{"compound": "ZnO", "system": "Te(O) defect, net spin 0 μB at charge +2 and 1 μB at charge +1", "method": "DD-r2SCAN", "total mass-weighted distortion ΔQ (+2/+1) [amu^½ Å]": 7.97, "largest atomic displacement between the +2 and +1 charge states [angstrom]": 0.86}
{"compound": "AlN", "system": "Au(Al) defect, net spin 1 μB at charge -1 and 0 μB at charge -2", "method": "DD-r2SCAN", "total mass-weighted distortion ΔQ (-1/-2) [amu^½ Å]": 3.08, "largest atomic displacement between the -1 and -2 charge states [angstrom]": 0.25}
{"compound": "alpha-Al2O3", "space_group": "R-3c", "system": "interstitial Mo, net spin 2 μB at charge +4 and 3 μB at charge +3", "method": "HSE06", "remark": "the same atoms are lower as another defect; an unsure charge correction", "total mass-weighted distortion ΔQ (+4/+3) [amu^½ Å]": 0.98, "largest atomic displacement between the +4 and +3 charge states [angstrom]": 0.09}
{"compound": "wurtzite GaN", "space_group": "P63mc", "system": "P on N's site next to interstitial Ga, net spin 0 μB at charge +3 and 1 μB at charge +2, in a metastable form at charge +3", "method": "r2SCAN", "remark": "one charge is never the lowest (negative U)", "total mass-weighted distortion ΔQ (+3/+2) [amu^½ Å]": 4.10, "largest atomic displacement between the +3 and +2 charge states [angstrom]": 0.31}
{"compound": "Si", "system": "Cd(Si) defect, net spin 1 μB at charge -1 and 0 μB at charge -2", "method": "HISS", "total mass-weighted distortion ΔQ (-1/-2) [amu^½ Å]": 1.54, "largest atomic displacement between the -1 and -2 charge states [angstrom]": 0.09}
{"compound": "rutile GeO2", "system": "N(O) defect, net spin 1 μB at charge 0 and 0 μB at charge -1", "method": "HSE06", "total mass-weighted distortion ΔQ (0/-1) [amu^½ Å]": 1.73, "largest atomic displacement between the 0 and -1 charge states [angstrom]": 0.13}
{"compound": "O vacancy close to the Si(001)/Si2N2O interface", "system": "0.3 Å into the amorphous Si2N2O from interface 1, at a site bonded to 2 Si", "method": "HSE06", "remark": "one site in one model; includes a wider rearrangement of the stack; not converged with the cell's size; this method missed its lab check; includes rebonding", "mass-weighted distortion ΔQ (+2/0) [amu^½ Å]": 6.8}
{"compound": "4H-SiC", "system": "As(Si)–P(C) pair, on the hexagonal site of C and the quasi-cubic site of Si, net spin 1 μB at charge +1 and 0 μB at charge 0", "method": "r2SCAN", "remark": "one charge is never the lowest (negative U); the same atoms are lower as another defect", "total mass-weighted distortion ΔQ (+1/0) [amu^½ Å]": 2.14, "largest atomic displacement between the +1 and 0 charge states [angstrom]": 0.23}